Q: What does optB88-vdW give for a slab cut parallel to the (100) plane of hafnium digermanide (thickness t ≈ 8 Å)?
A: The work function φ is 4.71 eV.

Task: estimate the r²SCAN result for monoclinic Au3Sn4(100) surface in C2/m, monoclinic (7.5-Å-thick slab).
Answer: work function φ 4.35 eV